Q: What does r²SCAN with half a core hole give for an O atom (of a hydroxyl; neighbours Zn at 2.04 Å (which has 5 O), In at 2.23 Å (5 O), In at 2.36 Å (6 O); H at 0.992 Å; 0.99 Å from the defect) at interstitial H (charge +1; as a hydroxyl; nearest metals Zn at 2.4 Å, In at 2.6 Å, Zn at 2.7 Å, In at 2.7 Å and In at 2.8 Å) in amorphous InZnO_x (In/Zn = 5/1) (broadening of 1 eV, energy axis shifted so the ZnO peak matches experiment) (remark: not checked against measurements; a learned potential made the glass)?
A: The X-ray absorption cross-section σ at O K-edge peak 1 of 2 is 1.36 Mb and the σ_abs at O K-edge peak 2 of 2 is 0.51 Mb.

Q: What does r²SCAN with half a core hole give for an O atom (neighbours Ga at 1.88 Å (which has 4 O), Ga at 2.01 Å (4 O), Zn at 2.07 Å (4 O), In at 2.24 Å (5 O); 2.52 Å from the defect) at an O vacancy (charge +2; the missing O was bonded to 2 Ga and 1 Zn; nearest metals Ga at 1.8 Å, Zn at 1.9 Å, Ga at 2.7 Å, Ga at 2.7 Å and Ga at 3.4 Å) in amorphous In-Ga-Zn oxide (In:Ga:Zn = 2:1:1) (1 eV broadening, energy scale calibrated to ZnO's measured peak) (remark: not checked against measurements; a learned potential made the glass)?
A: The X-ray absorption cross-section σ at O K-edge peak 1 of 2 is 1.38 Mb and the σ_abs at O K-edge peak 2 of 2 is 1.36 Mb.

Task: estimate the r²SCAN with half a core hole result for an O atom (neighbours Zn at 1.93 Å (which has 5 O), Ga at 1.94 Å (3 O), Zn at 2.10 Å (4 O), Zn at 2.10 Å (4 O); 3.27 Å from the defect) at an O vacancy (charge 0; the missing O was bonded to 2 Ga and 2 Zn; nearest metals Zn at 1.5 Å, Ga at 1.5 Å, Zn at 2.3 Å, Ga at 2.3 Å and Ga at 3.5 Å) in amorphous indium gallium zinc oxide with an atomic ratio of In:Ga:Zn = 1:3:2 (broadening of 1 eV, energy axis shifted so the ZnO peak matches experiment) (remark: not checked against measurements; a learned potential made the glass).
Answer: X-ray absorption cross-section σ at O K-edge peak 1 of 2 1.18 Mb and σ_abs at O K-edge peak 2 of 2 0.61 Mb

Q: What does r²SCAN with a full core hole give for an O atom (neighbours Ga at 1.82 Å (which has 4 O), Ga at 1.83 Å (4 O), Zn at 2.03 Å (4 O)) in amorphous GaZnO_x (Ga/Zn = 2/1) (defect-free, melt-quenched sample 3, broadened by 1 eV, energy scale aligned to the experimental peak of ZnO) (remark: not checked against measurements; a learned potential made the glass)?
A: The X-ray absorption cross-section σ at O K-edge peak 1 of 4 is 1.00 Mb, the σ_abs at O K-edge peak 2 of 4 is 0.97 Mb, the O K-edge NEXAFS cross section at the 3rd of 4 maxima is 0.65 Mb and the photoabsorption cross-section σ at O K-edge peak 4 of 4 is 0.43 Mb.

Task: estimate the r²SCAN with half a core hole result for an O atom (of a hydroxyl; neighbours Ga at 1.90 Å (which has 4 O), Ga at 2.15 Å (6 O), In at 2.59 Å (5 O); H at 0.986 Å; 0.99 Å from the defect) at interstitial H (charge +1; as a hydroxyl; nearest metals Ga at 2.3 Å, Ga at 2.7 Å, In at 2.7 Å, Ga at 2.8 Å and Ga at 2.9 Å) in amorphous InGaO_x (In/Ga = 1/2) (broadening of 1 eV, energy axis shifted so the ZnO peak matches experiment) (remark: not checked against measurements; a learned potential made the glass; includes a lasting rearrangement of the glass).
Answer: X-ray absorption cross section at the single peak of the oxygen K edge 1.50 Mb

Task: estimate the r²SCAN with half a core hole result for an O atom (neighbours Ga at 1.89 Å (which has 5 O), In at 2.07 Å (5 O), In at 2.13 Å (6 O)) in amorphous In-Ga-Zn oxide (In:Ga:Zn = 2:1:3) (defect-free, quenched sample 4, 1 eV broadening, energy scale calibrated to ZnO's measured peak) (remark: not checked against measurements; a learned potential made the glass).
Answer: X-ray absorption cross-section σ at O K-edge peak 1 of 2 1.15 Mb and σ_abs at O K-edge peak 2 of 2 0.91 Mb

Q: What does r²SCAN with half a core hole give for an O atom (neighbours Ga at 1.86 Å (which has 4 O), In at 2.10 Å (5 O), In at 2.14 Å (6 O)) in amorphous InGaO_x (In/Ga = 2/1) (defect-free, melt-quenched sample 8, broadened by 1 eV, energy scale aligned to the experimental peak of ZnO) (remark: not checked against measurements; a learned potential made the glass)?
A: The X-ray absorption cross-section σ at O K-edge peak 1 of 3 is 1.05 Mb, the σ_abs at O K-edge peak 2 of 3 is 0.96 Mb and the O K-edge NEXAFS cross section at the 3rd of 3 maxima is 0.38 Mb.

Task: estimate the r²SCAN with a full core hole result for an O atom (neighbours Zn at 1.95 Å (which has 4 O), Zn at 1.96 Å (4 O), Zn at 1.98 Å (4 O), Zn at 2.04 Å (4 O)) in amorphous InZnO_x (In/Zn = 1/5) (defect-free, melt-quenched sample 1, broadened by 1 eV, energy scale aligned to the experimental peak of ZnO) (remark: not checked against measurements; a learned potential made the glass).
Answer: X-ray absorption cross-section σ at O K-edge peak 1 of 2 1.26 Mb and σ_abs at O K-edge peak 2 of 2 0.43 Mb

Task: estimate the r²SCAN with a full core hole result for an O atom (neighbours Ga at 1.83 Å (which has 4 O), In at 2.10 Å (6 O), In at 2.20 Å (6 O)) in amorphous indium gallium zinc oxide with an atomic ratio of In:Ga:Zn = 3:2:1 (defect-free, melt-quenched sample 2, broadened by 1 eV, energy scale aligned to the experimental peak of ZnO) (remark: not checked against measurements; a learned potential made the glass).
Answer: X-ray absorption cross-section σ at O K-edge peak 1 of 3 1.00 Mb, σ_abs at O K-edge peak 2 of 3 1.03 Mb and O K-edge NEXAFS cross section at the 3rd of 3 maxima 0.49 Mb

Task: estimate the r²SCAN with a full core hole result for an O atom (neighbours Ga at 1.82 Å (which has 4 O), Zn at 1.95 Å (4 O), Zn at 2.01 Å (4 O)) in amorphous GaZnO_x (Ga/Zn = 5/1) (defect-free, melt-quenched sample 1, broadened by 1 eV, energy scale aligned to the experimental peak of ZnO) (remark: not checked against measurements; a learned potential made the glass).
Answer: X-ray absorption cross-section σ at O K-edge peak 1 of 3 1.07 Mb, σ_abs at O K-edge peak 2 of 3 0.67 Mb and O K-edge NEXAFS cross section at the 3rd of 3 maxima 0.44 Mb

Q: What does r²SCAN with half a core hole give for an O atom (neighbours Zn at 1.95 Å (which has 4 O), Zn at 1.96 Å (4 O), Zn at 2.00 Å (4 O), Ga at 2.11 Å (5 O)) in amorphous Ga-Zn oxide (Ga:Zn = 1:5) (defect-free, quenched sample 3, 1 eV broadening, energy scale calibrated to ZnO's measured peak) (remark: not checked against measurements; a learned potential made the glass)?
A: The X-ray absorption cross-section σ at O K-edge peak 1 of 2 is 1.20 Mb and the σ_abs at O K-edge peak 2 of 2 is 0.61 Mb.

Task: estimate the r²SCAN with half a core hole result for an O atom (of a hydroxyl; neighbours Zn at 2.02 Å (which has 4 O), In at 2.19 Å (6 O), In at 2.25 Å (6 O); H at 1.017 Å; 1.02 Å from the defect) at interstitial H (charge +1; as a hydroxyl; nearest metals Ga at 2.5 Å, In at 2.6 Å, Zn at 2.7 Å, In at 2.8 Å and Ga at 2.8 Å) in amorphous In-Ga-Zn oxide (In:Ga:Zn = 2:3:1) (1 eV broadening, energy scale calibrated to ZnO's measured peak) (remark: not checked against measurements; a learned potential made the glass).
Answer: X-ray absorption cross-section σ at O K-edge peak 1 of 3 0.86 Mb, σ_abs at O K-edge peak 2 of 3 1.15 Mb and O K-edge NEXAFS cross section at the 3rd of 3 maxima 1.18 Mb